According to r2SCAN, K₂UO₃S (Immm, #71) has an electron mass (along a) of 16 m_e and an electron mass (along b) of 31 m_e. At the r2SCAN+U level, Mg2CrO2(BO3) (Pbam) shows a mean electron effective mass of 3.60 electron masses.